SCAN gives ZnCuBe4 (space group F-43m, no. 216) an electronic density of states near the Fermi level (within about 0.4 eV) of 0.141 states/eV per atom.